When the gas-phase reaction Mo(OEt)6 → Mo(OH)(OEt)5 + C2H4 is calculated with PBE0-D3(BJ) (remark: not checked against measurements), the one-step enthalpic barrier at 298 K is 251.1 kJ/mol and the one-step entropy change on activation at 298 K and 1 bar is 8 J/(mol K).